Computed values

Crystal, Space group, Case, Method, (1+/0) defect level above the top of the valence band [eV], (1+/0) defect level below the bottom of the conduction band [eV]
Zn2AlO2N, Cmc21, Si_Al, HSE06, 3.26, 0.05